DFT results

crystal; theory; remark; Allen-Feldman thermal conductivity at 600 K [W/m-K]
non-crystalline silicon yttrium oxynitride (Y/(Si+Y) = 0.31, N/(N+O) = 0.2); r²SCAN+rVV10; "a learned potential made the glass; this method failed its lab check; its conductivities tend to be low"; 0.978
non-crystalline Te0.5Se0.45As0.05; r²SCAN+rVV10; "a learned potential made the glass; this method failed its lab check; its conductivities tend to be low"; 0.142